Computed values

| formula | case | functional | remark | result |
|---|---|---|---|---|
| hydroxylated α-phase Al2O3 (1-102) bearing 4.1/nm² terminal OH and 4.1/nm² bridging OH | ordered monolayer of the silanetriol C10H7F17O3Si (O-H* + R-Si(OH)3 → O-Si(OH)2R* + H2O, R = 1H,1H,2H,2H-perfluorodecyl), 2.74 molecules per nm², 2 per cell | rev-vdW-DF2 | the silanes aren't cross-linked | number of gauche bonds in the tails 0 per cell; mean number of bonds to the surface 2 per molecule; mean bond length from the molecule's Si to the surface's O 1.63 Å; mean bond length from the molecule's O to the surface's Al 1.92 Å |
| bare monoclinic ZrO2(001) | ordered monolayer of the sulfonic acid C4H10O3S (R-SO3H → RSO3* + H*, R = butyl, H* on a surface anion), 3.73 molecules per nm², 1 per cell | rev-vdW-DF2 | - | number of gauche bonds in the tails 0 per cell; mean number of bonds to the surface 3 per molecule; mean bond length from the molecule's O to the surface's Zr 2.40 Å |
| clean TiC(100) | ordered monolayer of the thiol C4H10S (R-SH → RS* + ½ H2, R = butyl), 4.29 molecules per nm², 2 per cell | rev-vdW-DF2 | - | number of gauche bonds in the tails 0 per cell; mean number of bonds to the surface 4 per molecule; mean bond length from the molecule's S to the surface's C 1.79 Å; mean bond length from the molecule's S to the surface's Ti 2.81 Å |
| clean GaN(10-10) | ordered monolayer of the amine C18H39N (R-NH2 → RNH2*, R = octadecyl), 3.04 molecules per nm², 1 per cell | rev-vdW-DF2 | protons moved, so the layer isn't quite the equation's product | number of gauche bonds in the tails 0 per cell; mean number of bonds to the surface 1 per molecule; bond length from the molecule's N to the surface's Ga 1.89 Å |
| bare rutile SnO2(110) | ordered monolayer of the phosphonic acid C11H23O3P (R-PO(OH)2 → RPO3H* + H*, R = undec-10-enyl, H* on a surface anion), 3.11 molecules per nm², 2 per cell | rev-vdW-DF2 | sensitive to the slab's thickness; a proton has passed between the heads, so the equation gives their average form | number of gauche bonds in the tails 0 per cell; mean number of bonds to the surface 1.5 per molecule; mean bond length from the molecule's O to the surface's Sn 2.10 Å |
| Si(110) surface whose outermost atoms are each bonded to one terminal H | ordered monolayer of the alkyne C20H38 (Si-H* + R-C≡CH → Si-CH=CHR*, R = octadecyl), 4.79 molecules per nm², 2 per cell | rev-vdW-DF2 | - | number of gauche bonds in the tails 0 per cell; mean number of bonds to the surface 1 per molecule; mean bond length from the molecule's C to the surface's Si 1.88 Å |
| α-quartz SiO2(10-10) with 7.6 vicinal silanols per nm² | ordered monolayer of the silanetriol C8H20O3Si (O-H* + R-Si(OH)3 → O-Si(OH)2R* + H2O, R = octyl), 3.82 molecules per nm², 1 per cell | rev-vdW-DF2 | the silanes aren't cross-linked | number of gauche bonds in the tails 0 per cell; mean number of bonds to the surface 1 per molecule; bond length from the molecule's Si to the surface's O 1.71 Å |
| bare Ti(0001) surface | ordered monolayer of the carboxylic acid C5H10O2 (R-COOH → RCOO* + ½ H2, R = butyl), 5.39 molecules per nm², 2 per cell | rev-vdW-DF2 | r2SCAN+rVV10's magnetism here may be an artefact; a carboxylate has bent over, and binds through its carbon too; without spin, though the layer may be magnetic | number of gauche bonds in the tails 0 per cell; mean number of bonds to the surface 9 per molecule; mean bond length from the molecule's O to the surface's Ti 2.12 Å; mean bond length from the molecule's C to the surface's Ti 2.40 Å |
| bare Ag(111) surface | ordered monolayer of the alkyne C6H10 (R-C≡CH → RCC* + ½ H2, R = butyl), 4.63 molecules per nm², 1 per cell | rev-vdW-DF2 | - | number of gauche bonds in the tails 0 per cell; mean number of bonds to the surface 3 per molecule; mean bond length from the molecule's C to the surface's Ag 2.30 Å |
| bare WC(0001), ending in W | ordered monolayer of the thiol C8H18S (R-SH → RS* + ½ H2, R = octyl), 5.47 molecules per nm², 2 per cell | rev-vdW-DF2 | - | number of gauche bonds in the tails 0 per cell; mean number of bonds to the surface 3 per molecule; mean bond length from the molecule's S to the surface's W 2.48 Å |
| bare Re(0001) | ordered monolayer of the amine C4H11N (R-NH2 → RNH2*, R = butyl), 5.08 molecules per nm², 1 per cell | rev-vdW-DF2 | - | number of gauche bonds in the tails 0 per cell; mean number of bonds to the surface 1 per molecule; bond length from the molecule's N to the surface's Re 2.32 Å |
| bare rutile TiO2(110) | ordered monolayer of the phosphonic acid C11H23O3P (R-PO(OH)2 → RPO3H* + H*, R = undec-10-enyl, H* on a surface anion), 5.23 molecules per nm², 2 per cell | rev-vdW-DF2 | sensitive to the slab's thickness; not every molecule is bonded to the surface; protons moved, so the layer isn't quite the equation's product | number of gauche bonds in the tails 0 per cell; mean number of bonds to the surface 1 per molecule; mean bond length from the molecule's O to the surface's Ti 2.08 Å |
| bare β-Mo2N(001) | ordered monolayer of the carboxylic acid C19H38O2 (R-COOH → RCOO* + ½ H2, R = octadecyl), 5.54 molecules per nm², 1 per cell | rev-vdW-DF2 | r2SCAN+rVV10's magnetism here may be an artefact | number of gauche bonds in the tails 0 per cell; mean number of bonds to the surface 2 per molecule; mean bond length from the molecule's O to the surface's Mo 2.10 Å |